InAu3O2 (Pmma), uniaxially strained by +0.75% along [001] by r²SCAN → longest In–neighbour distance in the first coordination sphere 2.384 Å, strain averaged over the two transverse directions -0.294 %
yavapaiite-type BaMoP2O8, biaxially strained by +1.6% in the (001) plane, cell otherwise fixed by GGA-PBEsol (remark: doubtful) → density of states N(E) averaged over approximately EF ± 0.4 eV 0.238 states/eV per atom, electron spin polarization in an energy window around EF 99.06 %